First-principles data

crystal & space group & system & theory & remark & result \\
\hline
Sc10Sb3As3 & P-62m & neutral Sb interstitial, 32-atom cell & r²SCAN & - & density of states within about 0.4 eV of the Fermi energy 0.732 states/eV per atom \\
Pt5Au4 & I4/mmm & (100) slab, 8.5 Å slab & vdW-DF3-opt2 & - & work function 5.5 eV \\
Ag8Al & I4/mmm & - & PET-MAD-S 1.6 (machine-learned potential) & - & ΔEf 0.0 eV atom⁻¹ \\
V2Pt9Au & P4/mmm & neutral Au-on-vanadium antisite (Au_V), 24 atoms per supercell, pure elements as reference & PET-OMat-S (machine-learned potential) & - & E_form 2.3 eV \\
InGa5P3As3 & Pmm2 & Sn substituting for As (site 1 of 2), 1 in 6 & PBEsol+D3(BJ) & doubtful: it includes the strain energy of another functional's geometry & energy of substitution 1.4 eV \\
ordered Zr2Se0.5S0.5 & C2/m & - & OFR2 & - & calculated energy gap 0.0 eV \\
CaTl2Br4 & P-1 & neutral missing Br atom (V_Br) (2-fold site), 35 atoms per supercell & DFT-LDA & doubtful: a missing or small moment may come from starting with too little spin, or none & net magnetic moment of the simulation cell (spin only) 0.000 μB; maximum atom-resolved spin moment 0.000 μB \\
CaCoNiGe2 & I-4m2 & neutral missing Co atom (V_Co), 25 atoms per supercell & HSE & - & density of states within about 0.4 eV of the Fermi energy 0.348 states/eV per atom; spin polarization ratio near the Fermi energy 8.73 %; net magnetic moment of the simulation cell (spin only) 6.426 μB; maximum atom-resolved spin moment 1.715 μB \\